According to r2SCAN, orthorhombic Nb₁₄WPd [No. 65] has a calculated E_gap with SO coupling of 0.00 eV.

At the r2SCAN level, MnRh2Pt [P4/mmm] shows a calculated E_gap with SO coupling of 0.00 eV.

According to HSE06, trigonal La₂AgAuSn₂ [No. 156] has a calculated E_gap with SO coupling of 0.00 eV.

According to r2SCAN, tetragonal Pt₄Cu₃Sb [No. 139] has a calculated E_gap with SO coupling of 0.00 eV.

At the r2SCAN level, orthorhombic La₂IrS₅ [No. 55] shows a calculated E_gap with SO coupling of 0.00 eV.

At the r2SCAN level, orthorhombic Tm₂NiSn₆ [No. 65] (remark: 4f levels left out) shows a calculated E_gap with SO coupling of 0.00 eV.

According to r2SCAN, orthorhombic Nb₁₂IrAl₃ [No. 47] has a calculated E_gap with SO coupling of 0.00 eV.

According to r2SCAN, Tl2GaF8 [C2/m] has a calculated E_gap with SO coupling of 0.00 eV.

At the r2SCAN level, Y2CoIrAl [Imm2] shows a calculated E_gap with SO coupling of 0.00 eV.

According to HSE06, CaYSbO [P4/nmm] has a calculated E_gap with SO coupling of 0.00 eV.

According to r2SCAN, tetragonal Hf₂RuZn [No. 123] has a calculated E_gap with SO coupling of 0.00 eV.

At the HSE06 level, Ba4SbIBr2 [P2/m] shows a calculated E_gap with SO coupling of 0.00 eV.

At the r2SCAN level, monoclinic Y₈CoSn₂ [No. 12] shows a calculated E_gap with SO coupling of 0.00 eV.

At the r2SCAN level, Ba2Pd6SbP [R-3m] shows a calculated E_gap with SO coupling of 0.00 eV.

According to HSE06, orthorhombic NaPbBi [No. 36] has a calculated E_gap with SO coupling of 0.00 eV.

At the r2SCAN level, hexagonal Mg₆NiBi₂ [No. 189] shows a calculated E_gap with SO coupling of 0.00 eV.

At the HSE06 level, trigonal Ba₃SnSb₂O₉ [No. 164] shows a calculated E_gap with SO coupling of 0.00 eV.

According to r2SCAN, tetragonal TaRu₂Zn [No. 123] has a calculated E_gap with SO coupling of 0.00 eV.

At the HSE06 level, tetragonal Pd₂AuSb [No. 123] shows a calculated E_gap with SO coupling of 0.00 eV.

At the r2SCAN level, tetragonal SrIr₂GaGe [No. 129] shows a calculated E_gap with SO coupling of 0.00 eV.

According to r2SCAN, tetragonal La₂Pt₄Zn₃In [No. 115] has a calculated E_gap with SO coupling of 0.00 eV.

At the r2SCAN level, orthorhombic Ba₃AgAu₃ [No. 44] shows a calculated E_gap with SO coupling of 0.00 eV.

According to r2SCAN, orthorhombic Pt₆Zn₅Al [No. 71] has a calculated E_gap with SO coupling of 0.00 eV.

At the HSE06 level, monoclinic InAsS [No. 11] shows a calculated E_gap with SO coupling of 0.00 eV.